Calculations on an ultrathin sheet of monoclinic MgV2Cl6 [C2/m, no. 12] (2 layers) with HSE12 (remark: not the ground state; doubtful) yield a directionally averaged hole effective mass (harmonic mean) of 5.255 m₀.
Calculations on an ultrathin sheet of hexagonal YFBr2 [P63/mmc, no. 194] (1 layer) with r2SCAN+D3(BJ) yield a cleaving energy of 0.20 J m-2.
With PET-MAD-S 1.6 (machine-learned potential), we obtain for a neutral Au vacancy in SrAuZnSi2 [I-4m2] (25-atom cell, from the pure elements) a defect formation energy of 1.31 eV.
Calculations on Os substituting for U in Ba2UZnO6 [Fm-3m] (1 in 4) with DFT-HSE06 yield a computed ε(lowest unoccupied) − ε(highest occupied) of 1.411 eV, a total spin moment ms of the cell of 2 μ_B and a highest spin magnetic moment among all atomic sites of 1.364 μ_B.
With DFT-r2SCAN, we obtain for cubic thorium(IV) phosphide [I-43d, no. 220] a lattice parameter a of 8.675 Å. As measured, Th3P4 (I-43d) has a = 8.62 Å (Th3P4 type).
With HSE12s, we obtain for monoclinic Y4Lu4C3N [C2/m, no. 12] a density of states N(E) averaged over approximately EF ± 0.4 eV of 0.453 states/eV per atom.
With DFT-r2SCAN, we obtain for tetragonal Ti4Ru5Si [P4/mmm, no. 123] a lattice parameter a of 3.041 Å and a c-axis length of 15.12 Å.
Calculations on the (100) face of monoclinic In4GaP2As3 [C2, no. 5] (14.0 Å film) with DFT-HSE06 yield an electron affinity χ of 3.37 eV.
Calculations on tetragonal HfTiAg10 [I4/mmm, no. 139] with DFT-HSE06 yield a formation energy from the elements of 0.07 eV per atom.
With BEEF-vdW, we obtain for the (101) surface of MgMn2Rh3 [P4/mmm] (11.4 Å film) a magnetization M of 1.39 Bohr magnetons per atom.
With DFT-r2SCAN, we obtain for monoclinic La6AgAuO12 [C2/m, no. 12] a conduction-band effective mass of 1.85 m₀.
Calculations on monoclinic Mo4Rh8Co3Ni [Cm, no. 8] with MACE-MPA-0 (machine-learned potential) yield a compression modulus of 276 GPa.